Relaxed structures from a DFT study of these cases:
- bis(cyclopentadienyl)dihydridomolybdenum adsorbed on amorphous Ta2O5 with 4.7 OH per nm²
- the reaction O-H* + MoCp2H2 → O-MoH(C5H5)2* + H2 (MoCp2H2 = bis(cyclopentadienyl)dihydridomolybdenum) on amorphous Ta2O5 with 4.7 OH per nm²
- the reaction MoCp2H2 → MoH(C5H5)2* + H* (MoCp2H2 = bis(cyclopentadienyl)dihydridomolybdenum) on amorphous Ta2O5 with 4.7 OH per nm²
- the reaction O-H* + MoCp2H2 → O-MoH2(C5H5)* + CpH (MoCp2H2 = bis(cyclopentadienyl)dihydridomolybdenum) on amorphous Ta2O5 with 4.7 OH per nm²

They can include metastable forms and reference structures, such as a clean host or a free molecule. Learned potentials proposed many of the starting structures, and made any amorphous part.

A slab (C10H22MoO66Ta24), relaxed in r2SCAN+rVV10 with the first 49 atoms held:
123
Lattice="11.1278 0 0 -0.443 11.4116 0 0 0 32.5" pbc="T T F"
H 3.724 9.519 6
H 2.882 7.387 6.176
O 2.842 9.295 6.318
O 2.924 6.495 6.567
H 0.595 9.244 6.573
H 1.854 0.684 7.546
O 0.745 9.534 7.479
H 6.773 5.905 7.679
O 9.882 7.999 7.74
O 7.698 6.181 7.752
O 4.599 10.292 7.785
O 2.536 0.328 8.125
O 4.84 5.154 8.054
Ta 2.679 9.712 8.248
Ta 3.183 6.081 8.387
O 7.596 0.341 8.471
O 9.711 10.951 8.577
H 5.228 4.592 8.747
O 1.61 5.16 8.701
O 10.525 2.332 8.774
O 10.202 5.142 8.752
Ta 9.133 6.652 8.841
O 3.209 7.957 8.753
Ta 5.841 0.005 9.033
O 1.934 2.64 8.963
Ta 10.502 9.309 9.037
O 4.866 1.625 9.154
Ta 9.224 1.087 9.33
Ta 0.372 3.85 9.551
O 7.918 2.576 9.663
O 1.227 9.526 9.707
Ta 3.028 1.444 9.814
O 8.508 8.423 9.819
O 3.427 10.754 9.916
O -0.254 7.551 10.129
O 3.652 5.792 10.381
O 8.093 5.994 10.474
O 5.946 4.169 10.618
O 5.814 10.594 10.649
Ta 7.89 4.029 10.814
O 9.86 3.814 10.904
O 9.649 0.663 11.041
O 5.704 8.032 10.97
O 10.435 9.963 11.014
O 1.763 1.004 11.234
O 3.557 2.826 11.165
O 1.224 3.877 11.188
Ta 7.494 7.897 11.373
O 2.809 8.551 11.393
Ta 0.811 8.434 11.543
Ta 4.33 4.616 11.551
Ta 4.378 9.509 11.613
Ta 0.227 0.001 12.214
O 1.228 6.767 12.419
O 7.706 9.413 12.461
O 3.749 11.191 12.511
O -0.053 2.039 12.556
O 8.005 3.508 12.592
Ta 1.946 2.717 12.712
O 10.209 8.1 12.707
O 0.994 9.991 12.72
O 5.362 5.563 12.861
Ta 10.02 3.582 13.01
O 2.927 4.588 12.958
O 9.973 5.426 12.981
O 7.705 6.827 12.985
O 4.811 8.994 13.35
O 3.552 2.255 13.676
O 9.687 11.118 13.69
O 1.591 0.867 13.771
O 0.798 3.92 13.851
Ta 1.739 5.824 14.013
Ta 3.43 0.342 14.073
Ta 9.654 7.007 14.064
O 3.073 7.128 14.242
Ta 8.187 10.157 14.154
O 6.665 11.267 14.23
Ta 6.473 5.975 14.316
O 9.421 3.2 14.792
O 0.14 6.648 14.925
O 8.663 8.49 14.954
O 2.87 10.036 15.011
O 8.322 5.708 15.129
O 6.244 4.332 15.24
Ta 3.991 8.517 15.152
O 5.681 7.289 15.272
O 4.764 0.767 15.465
O 2.334 5.265 15.835
Ta 7.998 3.82 15.896
Ta 6.49 0.363 16.031
O 7.284 2.045 16.174
O 5.37 9.701 16.182
O 7.961 10.757 16.167
H 1.843 4.568 16.279
H 6.069 9.111 16.489
H 2.972 6.859 16.739
O 3.359 7.756 16.794
H 8.397 10.392 16.94
H 8.177 7.836 16.992
H 6.721 5.969 17.346
H 4.859 4.431 17.434
O 8.478 4.199 17.6
H 10.121 6.21 17.732
O 6.335 0.215 17.966
C 8.337 7.484 18.001
H 5.379 10.904 18.334
C 5.309 4.475 18.415
C 9.395 6.644 18.404
H 6.456 2.573 18.52
Mo 7.35 5.524 18.816
C 6.127 3.481 19.003
C 7.522 7.747 19.143
H 4.562 6.428 19.204
H 6.656 8.389 19.171
C 5.176 5.553 19.348
C 9.275 6.354 19.785
C 6.538 3.909 20.281
C 8.113 7.056 20.251
H 9.958 5.765 20.376
C 5.933 5.192 20.509
H 7.157 3.353 20.967
H 7.783 7.107 21.275
H 5.983 5.754 21.427

A slab (C10H24MoO66Ta24), relaxed in r2SCAN+rVV10 with the first 49 atoms held:
125
Lattice="11.1278 0 0 -0.443 11.4116 0 0 0 32.5" pbc="T T F"
H 3.724 9.519 6
H 2.882 7.387 6.176
O 2.842 9.295 6.318
O 2.924 6.495 6.567
H 0.595 9.244 6.573
H 1.854 0.684 7.546
O 0.745 9.534 7.479
H 6.773 5.905 7.679
O 9.882 7.999 7.74
O 7.698 6.181 7.752
O 4.599 10.292 7.785
O 2.536 0.328 8.125
O 4.84 5.154 8.054
Ta 2.679 9.712 8.248
Ta 3.183 6.081 8.387
O 7.596 0.341 8.471
O 9.711 10.951 8.577
H 5.228 4.592 8.747
O 1.61 5.16 8.701
O 10.525 2.332 8.774
O 10.202 5.142 8.752
Ta 9.133 6.652 8.841
O 3.209 7.957 8.753
Ta 5.841 0.005 9.033
O 1.934 2.64 8.963
Ta 10.502 9.309 9.037
O 4.866 1.625 9.154
Ta 9.224 1.087 9.33
Ta 0.372 3.85 9.551
O 7.918 2.576 9.663
O 1.227 9.526 9.707
Ta 3.028 1.444 9.814
O 8.508 8.423 9.819
O 3.427 10.754 9.916
O -0.254 7.551 10.128
O 3.652 5.792 10.381
O 8.093 5.994 10.474
O 5.946 4.169 10.618
O 5.814 10.594 10.649
Ta 7.89 4.029 10.814
O 9.86 3.814 10.904
O 9.649 0.663 11.041
O 5.704 8.032 10.97
O 10.435 9.963 11.014
O 1.763 1.004 11.234
O 3.557 2.826 11.165
O 1.224 3.877 11.188
Ta 7.494 7.897 11.373
O 2.809 8.551 11.393
Ta 4.335 4.618 11.548
Ta 0.811 8.435 11.539
Ta 4.379 9.515 11.606
Ta 0.228 0.003 12.215
O 1.204 6.749 12.377
O 7.703 9.414 12.465
O 3.756 11.21 12.501
O -0.061 2.039 12.578
O 7.99 3.487 12.582
Ta 1.936 2.728 12.702
O 10.203 8.092 12.73
O 0.987 9.986 12.722
O 2.926 4.593 12.941
O 5.364 5.575 12.853
O 9.929 5.416 13.027
O 7.697 6.833 13.008
Ta 9.983 3.57 13.054
O 4.834 9.02 13.339
O 3.538 2.276 13.696
O 9.697 11.112 13.703
O 1.6 0.86 13.756
O 0.801 3.927 13.849
Ta 1.743 5.836 13.977
Ta 3.447 0.361 14.066
Ta 9.644 7.011 14.091
O 3.052 7.185 14.151
Ta 8.191 10.157 14.156
O 6.703 11.319 14.25
Ta 6.467 5.961 14.32
O 9.394 3.218 14.81
O 0.155 6.652 14.919
O 8.65 8.495 14.977
O 2.868 10.061 15.007
O 6.245 4.252 15.139
Ta 3.97 8.525 15.12
O 8.293 5.697 15.207
O 5.628 7.243 15.274
O 4.78 0.773 15.472
H 0.651 2.046 15.545
O 2.44 5.312 15.761
Ta 7.915 3.829 15.963
Ta 6.494 0.351 16.053
O 5.394 9.687 16.126
O 7.986 10.753 16.184
O 7.279 2.052 16.256
H 1.906 4.677 16.264
H 6.078 9.076 16.428
C 0.739 1.91 16.608
H 0.273 4.193 16.572
H 3.007 6.82 16.63
O 3.297 7.754 16.73
H 8.317 10.215 16.907
H 9.874 1.105 17.113
H 2.825 2.6 17.059
H 0.606 6.512 17.274
C 10.868 1.367 17.444
C 1.872 2.239 17.417
O 9.292 3.63 17.528
H 7.237 4.629 17.451
O 6.337 0.131 17.97
Mo 0.212 3.588 18.124
C 0.565 5.919 18.175
H 8.761 3.713 18.324
H 5.464 10.768 18.339
H 2.682 5.258 18.433
H 9.548 5.984 18.684
C 0.194 1.367 18.781
C 1.53 1.897 18.765
C 1.657 5.221 18.766
C 10.543 5.655 18.944
H 10.785 0.995 19.639
H 2.191 1.962 19.612
C 1.152 4.536 19.917
C 10.871 4.79 20.024
H 1.739 3.971 20.621
H 10.215 4.472 20.818

A slab (C5H18MoO66Ta24), relaxed in r2SCAN+rVV10 with the first 49 atoms held:
114
Lattice="11.1278 0 0 -0.443 11.4116 0 0 0 32.5" pbc="T T F"
H 3.724 9.519 6
H 2.882 7.387 6.176
O 2.842 9.295 6.318
O 2.924 6.495 6.567
H 0.595 9.244 6.573
H 1.854 0.684 7.546
O 0.745 9.534 7.479
H 6.773 5.905 7.679
O 9.882 7.999 7.74
O 7.698 6.181 7.752
O 4.599 10.291 7.785
O 2.536 0.328 8.125
O 4.84 5.154 8.054
Ta 2.679 9.712 8.248
Ta 3.183 6.081 8.387
O 7.596 0.341 8.471
O 9.711 10.951 8.577
H 5.228 4.593 8.747
O 1.61 5.16 8.701
O 10.525 2.332 8.774
O 10.202 5.142 8.752
Ta 9.133 6.652 8.841
O 3.209 7.957 8.753
Ta 5.841 0.005 9.033
O 1.934 2.64 8.963
Ta 10.502 9.309 9.037
O 4.866 1.625 9.154
Ta 9.224 1.087 9.33
Ta 0.371 3.85 9.551
O 7.918 2.576 9.663
O 1.227 9.525 9.707
Ta 3.028 1.444 9.814
O 8.508 8.423 9.819
O 3.427 10.754 9.916
O -0.254 7.551 10.129
O 3.652 5.793 10.381
O 8.093 5.995 10.474
O 5.946 4.169 10.618
O 5.814 10.594 10.649
Ta 7.89 4.029 10.814
O 9.86 3.814 10.904
O 9.649 0.663 11.041
O 5.704 8.032 10.97
O 10.435 9.963 11.014
O 1.763 1.004 11.234
O 3.557 2.826 11.165
O 1.224 3.877 11.188
Ta 7.494 7.897 11.373
O 2.809 8.551 11.393
Ta 0.811 8.424 11.546
Ta 4.328 4.614 11.551
Ta 4.377 9.515 11.612
Ta -0.211 11.402 12.217
O 1.225 6.756 12.403
O 7.696 9.4 12.48
O 3.759 11.201 12.513
O -0.043 2.028 12.555
O 8.008 3.507 12.585
Ta 1.953 2.714 12.714
O 10.212 8.096 12.717
O 0.996 9.985 12.72
O 5.37 5.531 12.878
Ta 10.042 3.588 12.972
O 2.922 4.592 12.95
O 9.962 5.427 12.989
O 7.704 6.819 12.996
O 4.833 9.01 13.349
O 3.562 2.273 13.679
O 9.695 11.098 13.69
O 1.611 0.868 13.772
O 0.791 3.918 13.843
Ta 1.747 5.833 14.018
Ta 3.451 0.357 14.08
Ta 9.657 7.011 14.08
O 3.054 7.165 14.226
Ta 8.2 10.144 14.182
O 6.666 11.285 14.238
Ta 6.488 5.963 14.318
O 9.391 3.159 14.742
O 0.151 6.649 14.919
O 8.669 8.479 14.964
O 2.884 10.051 14.989
Ta 4.007 8.526 15.139
O 6.275 4.291 15.242
O 8.33 5.677 15.162
O 5.665 7.256 15.255
O 4.79 0.788 15.48
O 2.364 5.261 15.806
Ta 8 3.755 15.85
Ta 6.502 0.316 16.028
O 8.008 10.772 16.142
O 7.331 2.032 16.23
O 5.363 9.728 16.192
H 1.959 4.52 16.264
H 3.041 6.88 16.795
O 3.385 7.792 16.779
H 5.712 9.283 16.974
H 8.299 10.35 16.973
O 8.561 4.209 17.606
H 8.816 5.101 17.859
O 6.508 0.104 17.98
H 10.534 0.708 18.502
H 8.049 9.907 18.7
Mo 7.366 11.346 19.28
C 9.924 0.602 19.385
H 8.832 2.565 19.513
C 9.031 1.589 19.934
H 10.036 9.985 20.133
C 9.487 10.9 20.281
H 6.665 10.301 20.383
C 8.453 1.028 21.127
C 8.6 11.161 21.332
H 7.74 1.504 21.781
H 8.349 10.478 22.127

A slab (C5H18MoO66Ta24), relaxed in r2SCAN+rVV10 with the first 49 atoms held:
114
Lattice="11.1278 0 0 -0.443 11.4116 0 0 0 32.5" pbc="T T F"
H 3.724 9.519 6
H 2.882 7.387 6.176
O 2.842 9.295 6.318
O 2.924 6.495 6.567
H 0.595 9.244 6.573
H 1.854 0.684 7.546
O 0.745 9.534 7.479
H 6.773 5.905 7.679
O 9.882 7.999 7.74
O 7.698 6.181 7.752
O 4.599 10.292 7.785
O 2.536 0.328 8.125
O 4.84 5.154 8.054
Ta 2.679 9.712 8.248
Ta 3.183 6.081 8.387
O 7.596 0.341 8.471
O 9.711 10.951 8.577
H 5.228 4.592 8.747
O 1.61 5.16 8.701
O 10.525 2.332 8.774
O 10.202 5.142 8.752
Ta 9.133 6.652 8.841
O 3.209 7.957 8.753
Ta 5.841 0.005 9.033
O 1.934 2.64 8.963
Ta 10.502 9.309 9.037
O 4.866 1.625 9.154
Ta 9.224 1.087 9.33
Ta 0.372 3.85 9.551
O 7.918 2.576 9.663
O 1.227 9.526 9.707
Ta 3.028 1.444 9.814
O 8.508 8.423 9.819
O 3.427 10.754 9.916
O -0.254 7.551 10.129
O 3.652 5.792 10.381
O 8.093 5.994 10.474
O 5.946 4.169 10.618
O 5.814 10.594 10.649
Ta 7.89 4.029 10.814
O 9.86 3.814 10.904
O 9.649 0.663 11.041
O 5.704 8.032 10.97
O 10.435 9.963 11.014
O 1.763 1.004 11.234
O 3.557 2.826 11.165
O 1.224 3.877 11.188
Ta 7.494 7.897 11.373
O 2.809 8.551 11.393
Ta 0.809 8.424 11.546
Ta 4.328 4.612 11.551
Ta 4.376 9.515 11.607
Ta -0.207 11.402 12.216
O 1.221 6.755 12.401
O 7.69 9.403 12.482
O 3.763 11.204 12.514
O -0.042 2.027 12.56
O 8.008 3.507 12.584
Ta 1.953 2.716 12.717
O 10.206 8.094 12.712
O 0.996 9.983 12.72
O 5.373 5.52 12.88
Ta 10.04 3.589 12.975
O 2.921 4.594 12.95
O 9.961 5.427 12.99
O 7.701 6.822 12.996
O 4.833 9.009 13.342
O 3.566 2.279 13.683
O 9.704 11.094 13.694
O 1.62 0.867 13.769
O 0.792 3.919 13.844
Ta 1.749 5.839 14.015
Ta 3.462 0.365 14.082
Ta 9.654 7.013 14.081
O 3.058 7.165 14.218
Ta 8.202 10.15 14.175
O 6.715 11.346 14.241
Ta 6.489 5.953 14.322
O 9.388 3.165 14.745
O 0.15 6.652 14.917
O 8.671 8.483 14.966
O 2.887 10.057 14.991
Ta 4.014 8.534 15.133
O 8.333 5.68 15.159
O 6.283 4.287 15.255
O 5.655 7.238 15.258
O 4.809 0.788 15.481
O 2.362 5.277 15.812
Ta 8.009 3.76 15.869
Ta 6.524 0.331 16.034
O 5.391 9.717 16.114
O 8 10.738 16.165
O 7.341 2.037 16.269
H 1.94 4.556 16.286
H 3.019 6.88 16.745
O 3.373 7.791 16.775
H 5.834 9.255 16.864
H 8.24 10.18 16.914
O 8.568 4.259 17.605
H 8.914 5.127 17.828
O 6.475 0.066 17.985
H 6.874 9.032 18.183
H 4.209 7.985 18.985
Mo 6.154 10.141 19.246
H 6.662 7.1 19.628
C 4.857 8.402 19.742
H 7.728 10.345 19.786
C 6.151 7.92 20.105
C 4.572 9.527 20.591
H 3.651 10.091 20.61
C 6.674 8.733 21.12
C 5.728 9.751 21.42
H 7.658 8.648 21.552
H 5.846 10.52 22.167

A slab (H12O66Ta24), relaxed in r2SCAN+rVV10 with the first 49 atoms held:
102
Lattice="11.1278 0 0 -0.443 11.4116 0 0 0 32.5" pbc="T T F"
H 3.724 9.519 6
H 2.882 7.387 6.176
O 2.842 9.295 6.318
O 2.924 6.495 6.567
H 0.595 9.244 6.573
H 1.854 0.684 7.546
O 0.745 9.534 7.479
H 6.773 5.905 7.679
O 9.882 7.999 7.74
O 7.698 6.181 7.752
O 4.599 10.292 7.785
O 2.536 0.328 8.125
O 4.84 5.154 8.054
Ta 2.679 9.712 8.248
Ta 3.183 6.081 8.387
O 7.596 0.341 8.471
O 9.711 10.951 8.577
H 5.228 4.592 8.747
O 1.61 5.16 8.701
O 10.525 2.332 8.774
O 10.202 5.142 8.752
Ta 9.133 6.652 8.841
O 3.209 7.957 8.753
Ta 5.841 0.005 9.033
O 1.934 2.64 8.963
Ta 10.502 9.309 9.037
O 4.866 1.625 9.154
Ta 9.224 1.087 9.33
Ta 0.372 3.85 9.551
O 7.918 2.576 9.663
O 1.227 9.526 9.707
Ta 3.028 1.444 9.814
O 8.508 8.423 9.819
O 3.427 10.754 9.916
O -0.254 7.551 10.128
O 3.652 5.792 10.381
O 8.093 5.994 10.474
O 5.946 4.169 10.618
O 5.814 10.594 10.649
Ta 7.89 4.029 10.814
O 9.86 3.814 10.904
O 9.649 0.663 11.041
O 5.704 8.032 10.97
O 10.435 9.963 11.014
O 1.763 1.004 11.234
O 3.557 2.826 11.165
O 1.224 3.877 11.188
Ta 7.494 7.897 11.373
O 2.809 8.551 11.393
Ta 4.323 4.61 11.551
Ta 0.816 8.408 11.551
Ta 4.372 9.529 11.607
Ta -0.197 11.396 12.212
O 1.243 6.731 12.387
O 7.718 9.398 12.474
O 3.775 11.232 12.504
O -0.053 2.023 12.559
O 7.999 3.502 12.582
Ta 1.937 2.726 12.714
O 1.006 9.98 12.712
O 10.246 8.091 12.754
O 2.908 4.623 12.936
O 5.377 5.508 12.887
Ta 10.032 3.583 12.973
O 9.939 5.429 12.988
O 7.707 6.83 13.007
O 4.837 9.044 13.355
O 3.547 2.335 13.713
O 9.719 11.096 13.695
O 1.636 0.881 13.754
O 0.765 3.929 13.813
Ta 1.738 5.838 14.04
Ta 3.488 0.406 14.079
Ta 9.659 6.996 14.095
Ta 8.223 10.143 14.174
O 6.716 11.296 14.241
Ta 6.485 5.962 14.323
O 2.916 7.313 14.28
O 9.372 3.17 14.744
O 0.151 6.581 14.959
O 8.681 8.474 14.975
O 2.889 10.126 15.009
Ta 3.995 8.582 15.129
O 8.328 5.685 15.174
O 5.615 7.254 15.215
O 6.272 4.304 15.283
O 4.847 0.846 15.443
O 2.529 5.117 15.67
H 3.104 4.352 15.751
Ta 8.008 3.767 15.881
Ta 6.535 0.331 16.044
O 5.374 9.774 16.207
O 8.046 10.77 16.156
O 7.355 2.041 16.298
O 3.484 7.911 16.85
H 3.175 7.001 16.948
H 8.34 10.236 16.898
H 5.46 9.455 17.114
O 8.568 4.239 17.621
H 8.984 5.067 17.871
O 6.456 0.072 17.971
H 6.858 0.713 18.562

A slab (C10H22MoO66Ta24), relaxed in r2SCAN+rVV10 with the first 49 atoms held:
123
Lattice="11.1278 0 0 -0.443 11.4116 0 0 0 32.5" pbc="T T F"
H 3.724 9.519 6
H 2.882 7.387 6.176
O 2.842 9.295 6.318
O 2.924 6.495 6.567
H 0.595 9.244 6.573
H 1.854 0.684 7.546
O 0.745 9.534 7.479
H 6.773 5.905 7.679
O 9.882 7.999 7.74
O 7.698 6.181 7.752
O 4.599 10.291 7.785
O 2.536 0.328 8.125
O 4.84 5.154 8.054
Ta 2.679 9.712 8.248
Ta 3.183 6.081 8.387
O 7.596 0.341 8.471
O 9.711 10.951 8.577
H 5.228 4.593 8.747
O 1.61 5.16 8.701
O 10.525 2.332 8.774
O 10.202 5.142 8.752
Ta 9.133 6.652 8.841
O 3.209 7.957 8.753
Ta 5.841 0.005 9.033
O 1.934 2.64 8.963
Ta 10.502 9.309 9.037
O 4.866 1.625 9.154
Ta 9.224 1.087 9.33
Ta 0.371 3.85 9.551
O 7.918 2.576 9.663
O 1.227 9.525 9.707
Ta 3.028 1.444 9.814
O 8.508 8.423 9.819
O 3.427 10.754 9.916
O -0.254 7.551 10.129
O 3.652 5.793 10.381
O 8.093 5.995 10.474
O 5.946 4.169 10.618
O 5.814 10.594 10.649
Ta 7.89 4.029 10.814
O 9.86 3.814 10.904
O 9.649 0.663 11.041
O 5.704 8.032 10.97
O 10.435 9.963 11.014
O 1.763 1.004 11.234
O 3.557 2.826 11.165
O 1.224 3.877 11.188
Ta 7.494 7.897 11.373
O 2.809 8.551 11.393
Ta 4.317 4.614 11.555
Ta 0.811 8.377 11.577
Ta 4.372 9.515 11.6
Ta -0.205 11.388 12.206
O -0.057 2.023 12.545
O 1.231 6.784 12.475
O 7.702 9.401 12.469
O 3.75 11.197 12.488
O 8.001 3.503 12.585
Ta 1.939 2.716 12.713
O 10.191 8.111 12.736
O 1.004 9.984 12.723
O 5.364 5.566 12.858
Ta 10.03 3.577 12.968
O 2.927 4.588 12.977
O 9.95 5.423 13.006
O 7.715 6.828 12.996
O 4.85 9.03 13.359
O 3.544 2.259 13.687
O 9.702 11.1 13.694
O 1.585 0.875 13.779
O 0.756 3.903 13.826
Ta 3.421 0.329 14.052
Ta 9.66 7.007 14.088
Ta 1.764 5.77 14.158
Ta 8.213 10.135 14.165
O 6.687 11.269 14.213
Ta 6.5 5.97 14.288
O 3.044 7.178 14.316
O 9.373 3.162 14.761
O 0.132 6.638 14.971
O 8.662 8.473 14.98
O 2.858 10.041 14.976
O 6.28 4.252 15.129
Ta 4.021 8.536 15.12
O 8.323 5.671 15.168
O 5.648 7.214 15.267
O 4.774 0.762 15.426
Ta 7.963 3.754 15.846
O 2.235 5.112 15.806
H 4.313 3.154 15.863
Ta 6.49 0.301 15.997
O 7.286 2.013 16.194
H 10.836 4.815 16.171
O 5.387 9.736 16.203
O 8.022 10.772 16.152
H 0.363 2.239 16.466
C 4.226 3.394 16.91
O 3.494 7.984 16.894
H 8.263 10.185 16.872
H 4.78 5.573 17.005
C -0.016 4.337 17.095
H 3.021 7.165 17.094
H 5.439 9.428 17.116
C 0.399 2.994 17.237
C 4.467 4.675 17.515
O 8.204 4.214 17.663
Mo 2.26 4.283 17.701
H 3.516 1.493 17.796
O 6.397 0.105 17.948
C 3.805 2.525 17.931
H 9.03 4.479 18.081
H 2.294 5.889 18.178
C 0.136 5.025 18.32
H 6.803 0.797 18.475
H -0.08 6.068 18.484
C 0.83 2.847 18.602
C 4.212 4.566 18.914
H 1.17 1.93 19.055
C 3.788 3.243 19.162
C 0.673 4.106 19.277
H 4.315 5.354 19.642
H 3.47 2.852 20.116
H 0.855 4.31 20.32

A slab (C10H22MoO66Ta24), relaxed in r2SCAN+rVV10 with the first 49 atoms held:
123
Lattice="11.1278 0 0 -0.443 11.4116 0 0 0 32.5" pbc="T T F"
H 3.724 9.519 6
H 2.882 7.387 6.176
O 2.842 9.295 6.318
O 2.924 6.495 6.567
H 0.595 9.244 6.573
H 1.854 0.684 7.546
O 0.745 9.534 7.479
H 6.773 5.905 7.679
O 9.882 7.999 7.74
O 7.698 6.181 7.752
O 4.599 10.292 7.785
O 2.536 0.328 8.125
O 4.84 5.154 8.054
Ta 2.679 9.712 8.248
Ta 3.183 6.081 8.387
O 7.596 0.341 8.471
O 9.711 10.951 8.577
H 5.228 4.592 8.747
O 1.61 5.16 8.701
O 10.525 2.332 8.774
O 10.202 5.142 8.752
Ta 9.133 6.652 8.841
O 3.209 7.957 8.753
Ta 5.841 0.005 9.033
O 1.934 2.64 8.963
Ta 10.502 9.309 9.037
O 4.866 1.625 9.154
Ta 9.224 1.087 9.33
Ta 0.372 3.85 9.551
O 7.918 2.576 9.663
O 1.227 9.526 9.707
Ta 3.028 1.444 9.814
O 8.508 8.423 9.819
O 3.427 10.754 9.916
O -0.254 7.551 10.129
O 3.652 5.792 10.381
O 8.093 5.994 10.474
O 5.946 4.169 10.618
O 5.814 10.594 10.649
Ta 7.89 4.029 10.814
O 9.86 3.814 10.904
O 9.649 0.663 11.041
O 5.704 8.032 10.97
O 10.435 9.963 11.014
O 1.763 1.004 11.234
O 3.557 2.826 11.165
O 1.224 3.877 11.188
Ta 7.494 7.897 11.373
O 2.809 8.551 11.393
Ta 4.317 4.614 11.555
Ta 0.811 8.378 11.577
Ta 4.371 9.515 11.6
Ta -0.204 11.388 12.206
O -0.059 2.023 12.546
O 1.231 6.785 12.476
O 7.701 9.401 12.47
O 3.752 11.2 12.486
O 7.999 3.501 12.584
Ta 1.937 2.717 12.713
O 10.188 8.11 12.732
O 1.003 9.983 12.723
O 5.363 5.564 12.861
Ta 10.026 3.576 12.97
O 2.925 4.59 12.975
O 9.946 5.421 13.007
O 7.712 6.829 12.997
O 4.848 9.031 13.359
O 3.543 2.265 13.688
O 9.704 11.1 13.693
O 1.588 0.875 13.776
O 0.753 3.904 13.822
Ta 3.424 0.334 14.051
Ta 9.658 7.008 14.087
Ta 1.762 5.768 14.158
Ta 8.214 10.137 14.164
O 6.692 11.277 14.212
Ta 6.497 5.972 14.291
O 3.039 7.18 14.327
O 9.371 3.168 14.766
O 0.131 6.64 14.969
O 8.662 8.475 14.98
O 2.86 10.048 14.978
O 6.277 4.256 15.138
Ta 4.019 8.54 15.122
O 8.32 5.676 15.172
O 5.645 7.218 15.268
O 4.78 0.77 15.422
O 2.226 5.096 15.802
H 4.305 3.214 15.855
Ta 7.961 3.76 15.853
Ta 6.494 0.306 15.996
O 7.289 2.019 16.205
H 10.82 4.825 16.159
O 5.393 9.742 16.197
O 8.025 10.776 16.151
H 0.27 2.254 16.599
C 4.211 3.407 16.91
O 3.503 8.002 16.902
H 8.261 10.186 16.87
C -0.041 4.393 17.108
H 4.796 5.568 17.106
H 3.043 7.178 17.116
H 5.437 9.438 17.112
C 0.33 3.051 17.325
C 4.448 4.658 17.571
H 3.451 1.48 17.685
O 8.192 4.229 17.671
Mo 2.234 4.311 17.715
O 6.396 0.104 17.946
C 3.752 2.499 17.875
H 9.002 4.547 18.082
H 2.326 5.93 18.132
C 0.142 5.146 18.29
H -0.042 6.203 18.394
H 6.792 0.799 18.477
C 0.761 2.966 18.696
C 4.15 4.494 18.961
C 3.705 3.165 19.135
H 1.07 2.063 19.197
C 0.651 4.265 19.299
H 4.257 5.243 19.728
H 3.367 2.731 20.064
H 0.841 4.52 20.329

A slab (C10H24MoO66Ta24), relaxed in r2SCAN+rVV10 with the first 49 atoms held:
125
Lattice="11.1278 0 0 -0.443 11.4116 0 0 0 32.5" pbc="T T F"
H 3.724 9.519 6
H 2.882 7.387 6.176
O 2.842 9.295 6.318
O 2.924 6.495 6.567
H 0.595 9.244 6.573
H 1.854 0.684 7.546
O 0.745 9.534 7.479
H 6.773 5.905 7.679
O 9.882 7.999 7.74
O 7.698 6.181 7.752
O 4.599 10.292 7.785
O 2.536 0.328 8.125
O 4.84 5.154 8.054
Ta 2.679 9.712 8.248
Ta 3.183 6.081 8.387
O 7.596 0.341 8.471
O 9.711 10.951 8.577
H 5.228 4.592 8.747
O 1.61 5.16 8.701
O 10.525 2.332 8.774
O 10.202 5.142 8.752
Ta 9.133 6.652 8.841
O 3.209 7.957 8.753
Ta 5.841 0.005 9.033
O 1.934 2.64 8.963
Ta 10.502 9.309 9.037
O 4.866 1.625 9.154
Ta 9.224 1.087 9.33
Ta 0.372 3.85 9.551
O 7.918 2.576 9.663
O 1.227 9.526 9.707
Ta 3.028 1.444 9.814
O 8.508 8.423 9.819
O 3.427 10.754 9.916
O -0.254 7.551 10.128
O 3.652 5.792 10.381
O 8.093 5.994 10.474
O 5.946 4.169 10.618
O 5.814 10.594 10.649
Ta 7.89 4.029 10.814
O 9.86 3.814 10.904
O 9.649 0.663 11.041
O 5.704 8.032 10.97
O 10.435 9.963 11.014
O 1.763 1.004 11.234
O 3.557 2.826 11.165
O 1.224 3.877 11.188
Ta 7.494 7.897 11.373
O 2.809 8.551 11.393
Ta 4.319 4.607 11.552
Ta 0.81 8.4 11.562
Ta 4.367 9.534 11.599
Ta -0.185 11.395 12.199
O 1.232 6.758 12.43
O 7.719 9.409 12.456
O 3.763 11.228 12.502
O -0.051 2.022 12.566
O 7.997 3.49 12.579
Ta 1.942 2.734 12.716
O 10.21 8.096 12.739
O 1.01 9.981 12.713
O 2.896 4.628 12.928
O 5.371 5.479 12.908
Ta 10.023 3.583 12.969
O 9.918 5.427 12.989
O 7.669 6.837 13.02
O 4.849 9.068 13.352
O 3.575 2.334 13.677
O 9.761 11.086 13.697
O 1.648 0.896 13.776
O 0.752 3.93 13.81
Ta 3.503 0.423 14.082
Ta 1.754 5.832 14.082
Ta 9.645 7.002 14.094
Ta 8.25 10.152 14.146
O 6.803 11.383 14.174
Ta 6.468 5.942 14.346
O 2.956 7.288 14.312
O 9.37 3.188 14.763
O 0.13 6.6 14.955
O 8.672 8.485 14.977
O 2.926 10.127 15.008
Ta 4.036 8.58 15.115
O 8.32 5.696 15.172
O 6.289 4.294 15.327
O 5.567 7.193 15.278
O 4.889 0.842 15.432
O 2.407 5.096 15.671
H 0.593 2.913 15.854
Ta 8.035 3.803 15.921
Ta 6.608 0.353 15.971
O 5.589 9.742 15.995
O 8.142 10.83 16.115
O 7.375 2.052 16.307
H 2.68 4.56 16.431
H 8.348 10.24 16.844
H 2.753 2.789 16.916
C 0.425 2.888 16.918
O 3.542 8.195 16.937
H 5.727 9.394 16.885
H 0.281 0.713 17.34
H 0.438 5.05 17.426
H 5.003 2.481 17.554
H 3.067 8.727 17.575
C 0.28 1.725 17.712
O 8.464 4.279 17.687
C 0.345 4.028 17.758
O 6.062 11.343 17.884
H 3.687 0.234 18.211
H 9.29 4.084 18.154
H 2.57 4.422 18.332
C 4.422 2.329 18.449
H 6.727 0.624 18.512
Mo 2.16 2.8 18.487
C 3.678 1.153 18.774
C 0.097 2.148 19.069
C 0.13 3.584 19.106
C 4.23 3.285 19.474
H 4.651 4.277 19.491
H 11.055 1.502 19.915
C 3.02 1.411 20.019
H -0.01 4.215 19.969
C 3.356 2.736 20.445
H 2.394 0.717 20.558
H 3.023 3.226 21.346
